First-principles data

AlPt (space group P213), suspended (100)-oriented film, 1.22 nm in thickness,, 10-atomic-layer slab, both surfaces Al/Pt-terminated and cut 0.92 Å above the next Al/Pt layer, ordered Cl adlayer on the top surface at 4.2 atoms/nm² by PBEsol on rescaled r²SCAN geometries (remark: not checked against measurements) => surface binding energy per adsorbed Cl atom with respect to ½ Cl2 (negative if favourable, not ZPE-corrected) -2.03 eV
titanium disilicide (space group Fddd), suspended (010)-oriented film, 1.24 nm in thickness,, ordered chlorine adatoms on the upper surface at 4.9 per nm², 18 atomic planes, both surfaces ending in silicon and cut 0.72 Å above the nearest underlying titanium plane, axes a, b, c in order of increasing length by DFT-r2SCAN (remark: not checked against measurements) => surface binding energy per adsorbed Cl atom with respect to ½ Cl2 (negative if favourable, not ZPE-corrected) -2.53 eV